DFT results

formula, symmetry, method, remark, formation energy [eV per atom], measured
antifluorite Cl6K2Pt, -, PBEsol, -, -1.28, formation enthalpy -1229.3 kJ/mol (298 K)
AgAuPd2Sn, P3m1, PBE, doubtful: it includes the strain energy of another functional's geometry, -0.15, -
BMoW, P3m1, r2SCAN, -, -0.17, -
CN2Nb2Ta, P-6m2, PBEsol, -, -0.99, -
CSi5, I-4m2, LDA, -, 0.24, -
MoNbRuTi, F-43m, PBE, -, -0.35, -
Na4BrF3, Pm-3m, r2SCAN, doubtful: it includes the strain energy of another functional's geometry, -2.45, -
AlCuPt, P3m1, PBE, doubtful: it includes the strain energy of another functional's geometry, -0.34, -